At the r2SCAN level, the random-alloy phase of V0.524Mo0.476Si2 (space group P6222) shows a mean nearest neighbour distances (Mo–Si) of 2.61 Å and a mean nearest neighbour distances (V–Si) of 2.58 Å. According to r2SCAN, the random-alloy phase of Bi0.25Y0.75F3 (space group Pnma) has a mean nearest neighbour distances (Y–F) of 2.33 Å and a mean nearest neighbour distances (Bi–F) of 2.40 Å. At the r²SCAN+rVV10 level, the random-alloy phase of HgTe0.762S0.238 (space group P3221) shows a mean nearest neighbour distances (Hg–S) of 2.43 Å and a mean nearest neighbour distances (Hg–Te) of 2.71 Å. According to r2SCAN, a random alloy of CaIr0.5Pt0.5O3 (space group Cmcm) has a mean nearest neighbour distances (Ir–O) of 2.02 Å and a mean nearest neighbour distances (Pt–O) of 2.04 Å. According to r2SCAN, the random-alloy phase of IrSbTe0.75S0.25 (space group P213) has a mean nearest neighbour distances (Ir–S) of 2.59 Å, a mean nearest neighbour distances (Ir–Te) of 2.66 Å, a mean nearest neighbour distances (Sb–S) of 2.59 Å and a mean nearest neighbour distances (Sb–Te) of 2.79 Å. According to r2SCAN, the random-alloy phase of Bi0.375Gd0.625VO4 (space group I41/amd) has a mean nearest neighbour distances (Gd–O) of 2.41 Å and a mean nearest neighbour distances (Bi–O) of 2.44 Å. At the r²SCAN+rVV10 level, a random alloy of Hg0.633V0.367Se (space group F-43m) shows a mean nearest neighbour distances (Hg–Se) of 2.68 Å and a mean nearest neighbour distances (V–Se) of 2.49 Å. According to r2SCAN, the random-alloy phase of Nb3In0.25Bi0.75 (space group Pm-3n) has a mean nearest neighbour distances (Nb–In) of 2.97 Å and a mean nearest neighbour distances (Nb–Bi) of 3.00 Å. According to r²SCAN+rVV10, the random-alloy phase of Zr0.5Hf0.5S3 (space group P21/m) has a mean nearest neighbour distances (Hf–S) of 2.62 Å and a mean nearest neighbour distances (Zr–S) of 2.64 Å. According to r²SCAN+rVV10, the random-alloy phase of CuGa0.125Al0.875Te2 (space group I-42d) has a mean nearest neighbour distances (Al–Te) of 2.63 Å and a mean nearest neighbour distances (Ga–Te) of 2.64 Å. According to r2SCAN, a random alloy of Sc0.875Y0.125VO4 (space group I41/amd) has a mean nearest neighbour distances (Sc–O) of 2.25 Å and a mean nearest neighbour distances (Y–O) of 2.34 Å. At the r2SCAN level, the random-alloy phase of Sc0.375Gd0.625AlO3 (space group Pnma) shows a mean nearest neighbour distances (Gd–O) of 2.42 Å and a mean nearest neighbour distances (Sc–O) of 2.32 Å. At the r2SCAN level, the random-alloy phase of Zr2NiP0.5As1.5 (space group P63/mmc) shows a mean nearest neighbour distances (Zr–P) of 2.62 Å, a mean nearest neighbour distances (Zr–As) of 2.70 Å, a mean nearest neighbour distances (Ni–P) of 2.17 Å and a mean nearest neighbour distances (Ni–As) of 2.26 Å. According to r2SCAN, the random-alloy phase of BaSn0.524Zr0.476O3 (space group Pm-3m) has a mean nearest neighbour distances (Zr–O) of 2.09 Å and a mean nearest neighbour distances (Sn–O) of 2.07 Å. According to r²SCAN+U, a random alloy of YTi0.25V0.75O3 (space group Pnma) has a mean nearest neighbour distances (Ti–O) of 1.97 Å and a mean nearest neighbour distances (V–O) of 2.04 Å. At the r²SCAN+rVV10 level, the random-alloy phase of Zr0.633Ti0.367S3 (space group P21/m) shows a mean nearest neighbour distances (Ti–S) of 2.54 Å and a mean nearest neighbour distances (Zr–S) of 2.63 Å. According to r2SCAN, the random-alloy phase of TaCrAlC (space group P63/mmc) has a mean nearest neighbour distances (Ta–C) of 2.14 Å and a mean nearest neighbour distances (Cr–C) of 2.06 Å. At the r²SCAN+U level, the random-alloy phase of Sn0.5Mo0.5O2 (space group P42/mnm) shows a mean nearest neighbour distances (Mo–O) of 2.04 Å and a mean nearest neighbour distances (Sn–O) of 2.06 Å. At the r²SCAN+U level, a random alloy of Y2Mo0.5Ti1.5O7 (space group Fd-3m) shows a mean nearest neighbour distances (Mo–O) of 2.03 Å and a mean nearest neighbour distances (Ti–O) of 1.96 Å. According to r2SCAN, the random-alloy phase of Cu0.125Mg0.875O (space group Fm-3m) has a mean nearest neighbour distances (Mg–O) of 2.10 Å and a mean nearest neighbour distances (Cu–O) of 2.13 Å. At the r²SCAN+rVV10 level, the random-alloy phase of Ti0.762Zr0.238Te2 (space group P-3m1) shows a mean nearest neighbour distances (Zr–Te) of 2.87 Å and a mean nearest neighbour distances (Ti–Te) of 2.78 Å. At the r²SCAN+rVV10 level, the random-alloy phase of Cu0.125Ag0.875InSe2 (space group I-42d) shows a mean nearest neighbour distances (Ag–Se) of 2.63 Å and a mean nearest neighbour distances (Cu–Se) of 2.43 Å. At the r²SCAN+rVV10 level, the random-alloy phase of CdS0.629Se0.371 (space group F-43m) shows a mean nearest neighbour distances (Cd–Se) of 2.63 Å and a mean nearest neighbour distances (Cd–S) of 2.54 Å. At the r²SCAN+U level, the random-alloy phase of Zn0.625Ni0.375WO4 (space group P2/c) shows a mean nearest neighbour distances (Ni–O) of 2.07 Å and a mean nearest neighbour distances (Zn–O) of 2.10 Å. At the r2SCAN level, a random alloy of Ba0.214Sr1.786In2O5 (space group Ima2) shows a mean nearest neighbour distances (Ba–O) of 2.77 Å and a mean nearest neighbour distances (Sr–O) of 2.65 Å. At the r²SCAN+rVV10 level, the random-alloy phase of Al0.062Sc1.938Te3 (space group Fddd) shows a mean nearest neighbour distances (Sc–Te) of 2.92 Å and a mean nearest neighbour distances (Al–Te) of 2.83 Å. According to r2SCAN, a random alloy of BaSn0.2Zr0.8(PO4)2 (space group C2/m) has a mean nearest neighbour distances (Sn–O) of 2.04 Å and a mean nearest neighbour distances (Zr–O) of 2.08 Å. At the r2SCAN level, the random-alloy phase of Dy0.75Sc0.25AlO3 (space group Pnma) shows a mean nearest neighbour distances (Sc–O) of 2.32 Å and a mean nearest neighbour distances (Dy–O) of 2.39 Å. At the r²SCAN+rVV10 level, a random alloy of GaSe0.625S0.375 (space group P63/mmc) shows a mean nearest neighbour distances (Ga–Se) of 2.45 Å and a mean nearest neighbour distances (Ga–S) of 2.34 Å. According to r²SCAN+rVV10, the random-alloy phase of W0.361Mo0.639Se2 (space group P63/mmc) has a mean nearest neighbour distances (Mo–Se) of 2.53 Å and a mean nearest neighbour distances (W–Se) of 2.53 Å. According to r²SCAN+rVV10, a random alloy of MoS1.744O0.256 (space group R3m) has a mean nearest neighbour distances (Mo–S) of 2.40 Å and a mean nearest neighbour distances (Mo–O) of 2.06 Å. According to r²SCAN+U, the random-alloy phase of Y0.375Gd0.625VO3 (space group Pnma) has a mean nearest neighbour distances (Gd–O) of 2.45 Å and a mean nearest neighbour distances (Y–O) of 2.43 Å.